DFT results

Q: What does GFN1-xTB (tight binding) give for Mo4S7Se in P3m1 (at 1 GPa) (remark: doubtful: it relaxed to a cell whose proportions differ from the given one's by over 8%)?
A: The m_e* is 0.82 m_0.

Q: What does r2SCAN give for ordered Sn0.25Ge0.25Si0.5O2 in No. 35 (-2% biaxial strain in the (001) plane)?
A: The m_e* is 0.34 m_0.

Q: What does r2SCAN+D4 give for diindium trioxide in No. 12 (-2% biaxial strain in the (100) plane)?
A: The m_e* is 0.19 m_0.
In the lab, unstrained In2O3 (cubic, Ia-3) shows an electron mass of 0.3 m_e.

Q: What does PBE+D3 give for CaMg2Sb2 in No. 164 (-1.2% uniaxial strain along [1-100])?
A: The m_e* is 0.27 m_0.

Task: estimate the r2SCAN result for β-quartz germanium(IV) oxide.
Answer: m_e* 0.39 m_0

Task: estimate the PBEsol result for BaMoS4 in No. 88 (remark: doubtful: the result may have an error that comes from the set-up or the analysis).
Answer: m_e* 1.45 m_0

Task: estimate the LDA result for indium monophosphide (+0.75% uniaxial strain along [110]).
Answer: m_e* 0.05 m_0
Experiment gives unstrained InP (zincblende, F-43m) an electron mass of 0.077 m_e (300 K).

Task: estimate the AM05 result for In2GaBAs4 in I-4 (-1% biaxial strain in the (100) plane).
Answer: m_e* 0.05 m_0

Task: estimate the PBEsol result for GaAlO3 in Cm (-2.4% biaxial strain in the (100) plane).
Answer: m_e* 0.32 m_0

Q: What does PBEsol give for PbCdSSe in No. 156 (+1% uniaxial strain along [11-20], other dimensions held) (remark: doubtful)?
A: The m_e* is 0.27 m_0.

Q: What does LDA give for ordered In0.5GaAl0.5O3 in No. 146?
A: The m_e* is 0.25 m_0.

Task: estimate the AM05 result for ordered Na0.5Li2.5Bi in No. 156 (remark: doubtful).
Answer: m_e* 0.07 m_0

Task: estimate the LDA result for ZrGeSiN4 in No. 6.
Answer: m_e* 0.43 m_0

Q: What does MS2 give for YAl7N8 in No. 156?
A: The m_e* is 0.46 m_0.

Task: estimate the PBEsol result for ordered In0.25Al0.75P0.5As0.5 in No. 25 (+1.5% biaxial strain in the (010) plane).
Answer: m_e* 0.30 m_0

Task: estimate the r2SCAN+D3(BJ) result for WMo3S2Se6 in Cm (-1.5% biaxial strain in the (100) plane) (remark: doubtful).
Answer: m_e* 0.53 m_0